Simulation summary

1. Ba5Te4I4Cl2 (space group P4/n): r2SCAN+rVV10 formation energy -1.96 eV/atom
2. In2SrO4 (space group Fd-3m): DFT-r2SCAN net magnetic moment 0.00 μB/atom